DFT results

Crystal, System, Method, Remark, Result
bare W(110) slab, "reaction MoCl5 → MoCl4* + Cl* at a full inhibitor layer of 1-hexyne (bound by BuCCH → C6H9* + ½ H2; 5.4 per nm²), less one molecule per cell,, 1.48 nm² surface unit cell", rev-vdW-DF2//r2SCAN+rVV10, "not checked against measurements; other bonds change too; the inhibitors move aside, over an unknown barrier", reaction energy (from the separated reactants to the adsorbed products) -0.93 eV
gas-phase protolysis Mo(N(CH3)2)4 + HCl → Mo(N(CH3)2)3Cl + HN(CH3)2, -, PW6B95-D3(BJ)//ωB97X-D3(BJ), the same calculation in ωB97M-V missed its lab check on transition metals' reaction enthalpies, reaction enthalpy at 298 K -69.3 kJ/mol
CCHCHCHCHC adsorbed on the Rh(111) surface, -, rev-vdW-DF2, -, net Bader charge on the adsorbate -0.63 e; work function change on adsorption (one adsorbate per 1.01 nm²) -0.77 eV; highest harmonic wavenumber of the adsorbate 3038 cm-1
amorphous SiO2 with 4.1 OH per nm², "reaction Mo(CO)6 → Mo(CO)5* + CO at a full inhibitor layer of butyl(dimethylamino)dimethylsilane (bound by SiMe2(nBu)(NMe2) + H* → SiC6H15* + C2H7N; 2.1 per nm²), less one molecule per cell,, 1.45 nm² cell, gas at 10 Pa", transition-state theory on rev-vdW-DF2//r2SCAN+rVV10, not checked against measurements; one patch of a glass that a learned potential made; the slab has a lower form; with estimated vibrations, Arrhenius activation energy of the reaction from the adsorbed state (250 °C) 1.39 eV; log10 of the rate constant of the reaction from the adsorbed state in s⁻¹ (250 °C) -1.0; log10 of the reverse rate constant in s⁻¹ (250 °C) 8.2; Arrhenius activation energy of desorption of the gaseous product (250 °C) 0.11 eV; log10 of the rate constant of desorption of the gaseous product in s⁻¹ (250 °C) 12.5; log10 of the reaction probability per collision (250 °C) -14.0
amorphous InGaZnO4 (cooled at 3 K/ps), "O atom (bonded to 1 Ga and 3 Zn at 1.85 to 2.05 Å), defect-free, quenched sample 1", LAK on r2SCAN geometries, such values missed their lab check; a learned potential made the glass, quadrupole coupling C_Q of ¹⁷O 2.12 MHz
reaction RuO4* → RuO3* + O* on Al-terminated RuAl(100) precovered with 6.5 CH3 per nm², 1.07 nm² surface supercell, harmonic transition-state theory on optB88-vdW//rev-vdW-DF2, "the same calculation in rev-vdW-DF2 missed its lab check on clean surfaces' barriers; the barrier may be too high, as the path starts above the reactants' lowest state; the saddle has no imaginary mode on a rigid slab; the layer rearranges into a higher form than its reference, and a lower one may exist; may be too fast, as any rise to the separated fragments isn't counted", "log10 of the reaction probability per collision from the gas (300 °C, if the layer doesn't block it) 0.0"
(0001) face of 4H-SiC with each surface silicon capped by a single hydrogen atom, "band of the Si-H stretch of SiH bonded to three C (4 modes per cell) at the reacting site after the step Si-H* + MoO2Cl2 → Si-MoO2Cl* + HCl, 1.0 nm² supercell", DFT-PBEsol, the product may have lower forms, harmonic wavenumber (intensity-weighted mean) 2140 cm-1
otherwise clean silicon (001)-(2×1) surface, "reaction GeH3* → GeH2* + H* (decomposition of an adsorbed fragment; the group's H moves to a surface Si atom that is three or more bonds from its site, and its Ge atom bonds to a surface Si atom that is two bonds from its site) at the two atoms of one dimer (Ge-GeH3 and Ge-H), surface cell area 2.36 nm²", r2SCAN+rVV10, a bare dimer is flat rather than buckled in some state; a structure isn't fully relaxed, zero-point correction to the activation barrier -0.11 eV
a free-standing (111) film of 5 cation layers cut from cubic (Fm-3m) ZrO2, with 4 H2O taken up on each face per 45 Å² cell, PBEsol on r2SCAN+rVV10 geometries, not checked against measurements, energy of the crystal that it was cut from relative to the bulk monoclinic (P21/c) phase 143.3 meV per cation
an O vacancy with added 2 H near the interface of amorphous SiO2 on amorphous InGaZnO4, 0.7 Å into the amorphous InGaZnO4 from interface 2, HISS, one site in one model; not checked against measurements, binding energy (positive if bound) relative to 2 free H atoms (charge 0 before and after) 5.56 eV
F atom elimination from AsF5 upon gas-phase electron capture to leave the AsF4⁻ anion, -, B2GP-PLYP-D3(BJ)//ωB97X-D3(BJ), not checked against measurements, thermochemical threshold energy at 0 K -0.12 eV
amorphous In-Ga-Zn-O (In:Ga:Zn = 3:1:2), "Ga atom (with a share of the trapped electrons; neighbours O at 1.85, 1.88 and 1.90 Å; nearest metal In at 2.55 Å; 1.7 Å from the defect) at an O vacancy (charge 0; the missing O was bonded to 1 In, 1 Ga and 2 Zn; nearest metals Ga at 1.7 Å, In at 1.9 Å, Zn at 2.4 Å, Zn at 2.9 Å and Zn at 2.9 Å)", DFT-r2SCAN, not checked against measurements; a learned potential made the glass; includes a lasting rearrangement of the glass; with the core hole its sign may differ, initial-state Ga 1s binding-energy shift (relative to its element's mean in the defect-free film) 0.31 eV; initial-state Ga 1s binding-energy shift (relative to the same atom without the defect) 0.26 eV
Ru(0001) (clean surface), "surface Ru atom (bonded to 9 Ru, and to Cl and Ta of the adsorbate; level with the adsorbate-free surface's top heavy atom) beside the adsorbed product of the step TaCl5 → TaCl4* + Cl*, θ = 0.99 nm⁻²", PBEsol ΔSCF on r2SCAN+rVV10 geometries, "its lab check passed, but had no case like this; the product may have lower forms", "core-level Ru 3d5/2 binding energy (from the Fermi level, calibrated to one measured line) 279.78 eV; core-level Ru 3d5/2 binding-energy shift (relative to the substrate's own line) -0.21 eV"
MoOF4* → MoOF3* + F* on Mo(111), -, rev-vdW-DF2, this method puts whole depositions too far uphill, reaction energy (each species adsorbed separately) -1.12 eV
(001)Si/SiO2 structure (model no. 3), "Si atom (bonded to 1 F at 1.61 Å and 3 Si at 2.31 to 2.37 Å; bonded to the added F; 0.9 Å into the Si from the interface) at a Si dangling bond (backed by three Si, a centre of the Pb family) with added F (charge 0; 0.5 Å into the Si from the interface) in a stack", r2SCAN ΔSCF on HSE06 geometries, atoms' shifts narrowly missed their lab check; one small model of the interface; the frozen core made Si's shifts 12% too large in test molecules, core-level Si 2p binding-energy shift (relative to the mean line inside the Si without the defect) 0.99 eV
tetragonal (P42/nmc) ZrO2:La with La at a cation-site fraction of 6.25% and compensating V_O at an O-site fraction of 1.56%, "coherent with the (111) plane of the polar phase at -3% biaxial strain, in its own most stable orientation, one SQS supercell (Zr30La2O63)", DFT (LDA), the same calculation in r2SCAN+rVV10 missed its lab check; functionals disagree widely, "mean static permittivity (at fixed strain) 38.3; static permittivity normal to the film (at fixed strain, with its fourfold axis at about 55° to the film's normal) 50.8; lowest principal static permittivity (at fixed strain) 22.3; middle principal static permittivity (at fixed strain) 33.0; highest principal static permittivity (at fixed strain) 59.6"